With PBEsol on r2SCAN geometries, we obtain for the recoil ejection of Cl from the surface of slab of Si(100)-(2×1) with each dimer atom capped by one H and HCl subsequently added at an areal density of 3.4 nm⁻² (PKA: outermost Cl with 1 Cl–Si bond to the surface, direction: outward normal, cell: 1.18 nm², temperature: 0 K) (remark: the same calculation in r2SCAN missed its lab check on differences between elements' cohesive energies) a frozen-atom removal energy (to take neutral Cl far away with every atom frozen) of 4.71 eV.